{"formula": "Si₂H₆ on Ru/Si-terminated RuSi(110) (CsCl prototype)", "xc": "rev-vdW-DF2", "remark": "this method missed its lab check on binding energies; an adsorbate has partly split", "harmonic free energy of adsorption at 10 Pa (200 °C) [eV]": -1.51, "harmonic free energy of adsorption at 10 Pa (300 °C) [eV]": -1.24, "harmonic free energy of adsorption at 10 Pa (400 °C) [eV]": -0.97}